Calculated properties

r2SCAN (VASP, relaxed) run on Sb_Si at the a-Ti0.50Si0.50/Si contact (plane 3, site 1, 4 Si neighbours, sample 3) finished: segregation energy from the bulk = -0.0135 eV, shift of the electron barrier = -0.00681 eV, volume added by the dopant = 13.9 Å³
HSE06 (our DFT code, unrelaxed) run on Ge-site Ga impurity in the amorphous overlayer of Ti0.50(Si,Ge)0.50/Si0.5Ge0.5 contact sample #4 (site #3, neighbors Ti ×4, Ge ×2, Si ×1) finished: segregation energy from the bulk = -0.538 eV, shift of the electron barrier = 0.0462 eV
PET-MAD (a learned potential, unrelaxed) run on In_Si at the a-Ti0.50Si0.50/Si contact (plane 3, site 1, 4 Si neighbours, sample 7) finished: segregation energy from the bulk = -0.26 eV
r2SCAN (VASP, relaxed, spin orbit: False) run on In_Ge at the a-Ti0.50(Si,Ge)0.50/Si0.5Ge0.5 contact (plane 4, site 5, 3 Ge + 1 Si neighbours, wide sample 6) finished: segregation energy from the bulk = -0.228 eV, shift of the electron barrier = 0.278 eV, volume added by the dopant = -0.657 Å³